Calculations on the reaction of F<sub>3</sub>Si–OH with HF and CH<sub>3</sub>OH with OrbMol (a learned potential, on PBE0 structures) yield a barrier height of -0.237 eV and a ΔE of -0.296 eV.

Calculations on oxygen on a monolayer of Al on Ru(0001) with HSE06 (our DFT code) yield an E<sub>ads</sub>(O) at 1/4 ML of -4.38 eV, a ΔE<sub>ads</sub>(O, 1/4 → 1/2 ML) of -4.37 eV, an adsorption energy of oxygen on increasing the coverage from 1/2 to 1 ML of -4.76 eV and a Δφ(θ = 1/4 ML) of 0.48 eV.

With MP2 (PySCF), we obtain for the insertion of SiFCl into the H<sub>3</sub>C–SnH<sub>3</sub> bond an energy barrier of the insertion reaction of 88.88 kJ mol⁻¹, an overall reaction energy of -191.73 kJ mol⁻¹ and a triplet energy of the inserting species relative to its singlet of 248.54 kJ mol⁻¹.

With PET-MAD (a learned potential), we obtain for O-covered Zr(0001) prepared by dosing 30 L of O<sub>2</sub> at 400 K an incremental adsorption energy per atom for the last O atoms of -6.46 eV and an average adsorption energy per O atom of -6.82 eV.